We ran DFT-r2SCAN on the recoil ejection of MoS from the surface of (110) surface of molybdenum, initially bare, with 1.2 sulfur atoms added per square nanometer (kick along the outward normal to the group MoS as a whole with ligands that it shared with its neighbours, which has 10 Mo-Mo and 3 S-Mo bonds to the surface and whose Mo lies 1.66 Å below the highest atom, 0.84 nm² cell at 0 K) and found that its mean length of its Mo-Mo bonds to the surface (before the kick) is 2.89 Å, its mean length of its S-Mo bonds to the surface (before the kick) is 2.52 Å, its Mo-S bond length within the group (before the kick) is 2.75 Å, its total Bader charge of the group (before the kick) is -0.71 e, its Bader charge of the kicked Mo (before the kick) is 0.12 e and its mean Bader charge of the Mo bonded to it (before the kick) is 0.04 e.